crystal & space group & method & free path beyond which half of the heat is carried at 300 K by the Boltzmann equation in HSE06 [nm] & share of the heat-carrying phonons' scattering that is by four-phonon collisions at 300 K by the Boltzmann equation in HSE06 [%] & share of the lattice thermal conductivity in HSE06 at 300 K that is left in grains of 50 nm [%] \\
\hline
monoclinic Mn5O8 & C2/m & hybrid DFT (HSE06) & 49.1 & 5.5 & 49.2 \\